Within r²SCAN, Pt₂Ca₅Ge (space group I4/mcm, No. 140) is found to have an average QTAIM charge of Ca of 1.30 e, an average QTAIM charge of Pt of -1.99 e and an average QTAIM charge of Ge of -2.52 e.
PtRh₃Ru₃ (space group P6₃/m, No. 176) was studied in r²SCAN, where its average QTAIM charge of Ru equals 0.23 e, its average QTAIM charge of Rh equals -0.07 e and its average QTAIM charge of Pt equals -0.47 e.
AuNbHf (space group P4/nmm, No. 129) was studied in r²SCAN (remark: metallic, and in good metals electrons carry most of the heat), where its bulk-to-shear modulus ratio equals 2.80, its vl equals 4.13 km/s, its transverse acoustic velocity equals 2.03 km/s, its average sound speed v_avg equals 2.28 km/s, its Debye temperature TD equals 255 K and its minimum phonon thermal conductivity equals 0.64 W/mK.
LuAgCs₂Br₆ (space group Fm3̄m, No. 225) was studied in r²SCAN+rVV10, where its average volume per atom equals 33.9 Å³ per atom.
Within r²SCAN+rVV10, TaK₃TeSe₃ (space group R3m, No. 160) is found to have an average volume per atom of 33.1 Å³ per atom.
SnIn₂Mg (space group P4/mmm, No. 123) was studied in r²SCAN, where its product of resistivity and electron mean free path along the least favourable axis equals 8.88 ×10⁻¹⁶ Ω m².
C₁₁H₁₂O₅ (space group Cc, No. 9) was studied in HSE, where its calculated band-gap energy equals 4.83 eV.
ZnLaBa₂Se₅ (space group Cmc2₁, No. 36) was studied in r²SCAN+rVV10, where its calculated lowest direct bandgap equals 0.53 eV.
Within r²SCAN, AuAg₅Y₆ (space group Cmmm, No. 65) is found to have an elastic constant C11 of 120 GPa, an elastic constant C12 of 51.3 GPa, an elastic constant C13 of 57.9 GPa, an elastic constant C22 of 119 GPa, an elastic constant C23 of 57.8 GPa and an elastic constant C33 of 112 GPa.
Within r²SCAN, KPO3 (space group P21/c) is found to have a 3p-projected electron count per K site in the occupied bands of 6.0, a centroid of the occupied K 3p PDOS (E_VBM = 0) of -10.50 eV, a 3p-projected electron count per P site in the occupied bands of 1.2, a centroid of the occupied P 3p PDOS (E_VBM = 0) of -5.10 eV, a 2p-projected electron count per O site in the occupied bands of 5.0 and a centroid of the occupied O 2p PDOS (E_VBM = 0) of -2.39 eV.
SnLa₄GeTe₂ (space group P2/m, No. 10) was studied in r²SCAN+rVV10, where its product of resistivity and electron mean free path along the least favourable axis equals 191 ×10⁻¹⁶ Ω m².
PtPdZrSc (space group F4̄3m, No. 216) was studied in r²SCAN, where its average volume per atom equals 18.2 Å³ per atom.
Within r²SCAN+U, MgTiMoP₃O₁₂ (space group R3c, No. 161) is found to have an energy above the ground-state hull of 34 meV per atom and a ρ of 3.35 g/cm3.
Within r²SCAN+rVV10, CrBiSe₂ (space group R3̄m, No. 166) is found to have an Im ε_inter at ħω = 0.5 eV of 0.41, an Im ε_inter at ħω = 0.75 eV of 1.9, an Im ε_inter at ħω = 1 eV of 3.8, an Im ε_inter at ħω = 1.25 eV of 7.6, an Im ε_inter at ħω = 1.5 eV of 10 and an Im ε_inter at ħω = 2 eV of 15.
Within r²SCAN, SnGaPtCa (space group C2/m, No. 12) is found to have a formation enthalpy of -0.82 eV/atom.
AuCaSrSi₃ (space group Fmmm, No. 69) was studied in r²SCAN, where its 5d-projected electron count per Au site in the occupied bands equals 9.7, its occupied Au 5d band centre relative to EF equals -5.54 eV, its 3p-projected electron count per Si site in the occupied bands equals 3.5 and its occupied Si 3p band centre relative to EF equals -3.23 eV.
Within r²SCAN+rVV10, ordered Rb₀.₅K₂.₅Bi (space group P3m1, No. 156) is found to have an E(VB) − E(VB−1) of 0.00 eV.
Within r²SCAN, K₂SiH₅F (space group I4mm, No. 107) is found to have an E(VB) − E(VB−1) of 2.09 eV.
Within r²SCAN+rVV10, AmCsS₂ (space group R3̄m, No. 166) is found to have a bare intraband plasma frequency ħω_p of 1.29 eV, an unscreened plasma energy (minimum over polarisation directions) of 0.28 eV, a lowest volume plasmon energy Ep of 18.70 eV, a total solar absorptance of an opaque surface of 82 %, a luminous transmittance of a 10 nm thick film of 73 % and an energy width ΔE of the hyperbolic window of 0.13 eV.
Ni₂CuSbO₆ (space group P1, No. 1) was studied in r²SCAN+U, where its average Bader volume of Cu equals 9.1 Å^3, its average Bader volume of Ni equals 8.3 Å^3, its average Bader volume of Sb equals 9.3 Å^3 and its average Bader volume of O equals 11.4 Å^3.
PdCo₂Ti₈Sb₄ (space group I4̄2m, No. 121) was studied in r²SCAN, where its largest sphere-integrated spin magnetisation equals 0.34 Bohr magnetons and its ΔE (lowest non-altermagnetic order minus lowest altermagnetic order) equals -2.9 meV per magnetic atom.
Within r²SCAN, AlGa₄Zn₃ (space group R3̄m, No. 166) is found to have a product of resistivity and electron mean free path along the least favourable axis of 7.00 ×10⁻¹⁶ Ω m².
Within r²SCAN, PdRh₂MgB (space group P4/mmm, No. 123) is found to have a Fermi-level DOS projected onto Rh 4d orbitals (per eV per Rh atom) of 1.10, a Fermi-level DOS projected onto Pd 4d orbitals (per eV per Pd atom) of 0.52 and a Fermi-level DOS projected onto B 2p orbitals (per eV per B atom) of 0.088.
Within r²SCAN+U, Mn₂Zn₃O₇ (space group Cmc2₁, No. 36) is found to have an EFG Vzz (Mn) of 1.54 ×10²¹ V/m², a manganese electric field gradient (EFG) asymmetry parameter of 0.42, a magnitude of the Mn quadrupole coupling constant of 12.3 MHz and a highest nuclear quadrupole resonance frequency of manganese of 3.56 MHz.